Computed values

* In₅AlRh₂Y₆Ge₄ (Amm2): HSE06 (remark: doubtful: it includes the strain energy of another functional's geometry) alloy formation enthalpy from the P6̄2m parent compounds Y₃RhAl₃Ge₂ and Y₃RhIn₃Ge₂ 1.440 meV per atom
* In₂AlRhY₃Ge₂ (Ama2): GAM (remark: doubtful: it includes the strain energy of another functional's geometry) alloy formation enthalpy from the P6̄2m parent compounds Y₃RhAl₃Ge₂ and Y₃RhIn₃Ge₂ 12.68 meV per atom